Simulation summary

* HfZrO4 in Pc, W on Hf's site next to a vacancy of O, polar orthorhombic phase, Hf and Zr in alternate (001) planes, charge -1, spin 1/2, on the O site with 1 Hf and 2 Zr at a mean 2.11 Å, about C1 symmetry: r²SCAN on HSE06 geometries (remark: this charge is never the stable one; the ground state is unsure) net spin on all the Hf atoms 0.01 electrons, net spin on all the O atoms 0.19 electrons, net spin on all the W atoms 0.80 electrons, net spin on all the Zr atoms 0.00 electrons
* monoclinic hafnium(IV) oxide, (S_O + Ti_Hf) complex, charge state -2, S = 1, O site with 3 Hf neighbors at 2.08 Å on average, approximate C1 symmetry: PBEsol on HSE06 geometries net spin on all the Hf atoms 0.29 electrons, net spin on all the O atoms 0.34 electrons, net spin on all the S atoms 0.03 electrons, net spin on all the Ti atoms 1.34 electrons